DFT results

* BeZnSi2As4 (I-4, #82), (001) facet, top layer a half-occupied layer of ZnSi, then 2 As, from the bulk band edges: HSE ionization potential 4.83 eV